When tetragonal NaAlSiO4 [I-4] is calculated with GGA-PBEsol (remark: without LO-TO splitting), the highest zone-center phonon frequency is 962 cm-1.

When tetragonal Zr3TaPt4Pd8 [I4/mmm] is calculated with EAM (force field) (remark: without LO-TO splitting), the highest zone-center phonon frequency is 204 cm-1.

We ran PET-MAD-S 1.6 (machine-learned potential) on tetragonal LaPt2As [I-42d] (remark: without LO-TO splitting) and found that its highest zone-center phonon frequency is 304 cm-1.

We ran PBEsol+D3(BJ) on rhombohedral MgHg3S2Se2 [R3m] (remark: without LO-TO splitting) and found that its highest zone-center phonon frequency is 330 cm-1.

When tetragonal TiNb2C2 [P4/mbm] is calculated with PET-OMat-S (machine-learned potential) (remark: without LO-TO splitting), the highest zone-center phonon frequency is 545 cm-1.

When tetragonal SrCaSe4 [P4/nbm] is calculated with GGA-PBEsol (remark: without LO-TO splitting), the highest zone-center phonon frequency is 261 cm-1.

When orthorhombic NbWCu2Rh2 [Imm2] is calculated with SevenNet-l3i5 (machine-learned potential) (remark: without LO-TO splitting), the highest zone-center phonon frequency is 348 cm-1.

When monoclinic Mg2Ir2Ga3 [C2/m] is calculated with PET-OMat-S (machine-learned potential) (remark: without LO-TO splitting), the highest zone-center phonon frequency is 273 cm-1.

We ran GGA-PBEsol on orthorhombic BaTeBr [Immm] (remark: without LO-TO splitting) and found that its highest zone-center phonon frequency is 172 cm-1.

We ran MACE-MPA-0 (machine-learned potential) on orthorhombic FeCoPtPd [Pmmm] (remark: without LO-TO splitting) and found that its highest zone-center phonon frequency is 200 cm-1.

When triclinic C52H46O4 [P-1] (under an applied pressure of 4 GPa) is calculated with rVV10 (remark: without LO-TO splitting), the highest zone-center phonon frequency is 3223 cm-1.

We ran r2SCAN+rVV10 on rhombohedral SnBiAs2 [R3m] (remark: without LO-TO splitting) and found that its highest zone-center phonon frequency is 189 cm-1.

When trigonal Ru4CuNi [P3m1] is calculated with PET-OMat-S (machine-learned potential) (remark: without LO-TO splitting), the highest zone-center phonon frequency is 276 cm-1.

We ran PET-OMat-S (machine-learned potential) on hexagonal RuSn8 [P-62m] (remark: without LO-TO splitting) and found that its highest zone-center phonon frequency is 165 cm-1.

We ran MACE-MPA-0 (machine-learned potential) on tetragonal NaErO2 [I41/amd] (remark: without LO-TO splitting) and found that its highest zone-center phonon frequency is 408 cm-1.

We ran SevenNet-0 (machine-learned potential) on orthorhombic RbIn3I4 [Cmmm] (remark: without LO-TO splitting) and found that its highest zone-center phonon frequency is 73 cm-1.

When BaLuTe2Br [P4/mmm] is calculated with DFT-LDA (remark: without LO-TO splitting), the highest zone-center phonon frequency is 235 cm-1.

We ran vdW-DF3-opt2 on Bi3O4I [P4/mmm] (remark: without LO-TO splitting) and found that its highest zone-center phonon frequency is 473 cm-1.

When monoclinic Co3Pd2Si5 [C2/m] is calculated with MACE-MPA-0 (machine-learned potential) (remark: without LO-TO splitting), the highest zone-center phonon frequency is 402 cm-1.

When CaNiBr6 [R-3] is calculated with PET-OMAD-S (machine-learned potential) (remark: without LO-TO splitting), the highest zone-center phonon frequency is 273 cm-1.

When cubic Rh2AgGe [Fm-3m] is calculated with HSE06 hybrid DFT (remark: without LO-TO splitting), the highest zone-center phonon frequency is 226 cm-1.

When Pd5Mn [Cmmm] is calculated with PET-OMat-S (machine-learned potential) (remark: without LO-TO splitting), the highest zone-center phonon frequency is 205 cm-1.

We ran SevenNet-0 (machine-learned potential) on Zn3ScInSe6 [R3] (remark: without LO-TO splitting) and found that its highest zone-center phonon frequency is 222 cm-1.

We ran GGA-PBEsol on BaMn2Pb2 [I4/mmm] (remark: without LO-TO splitting) and found that its highest zone-center phonon frequency is 190 cm-1.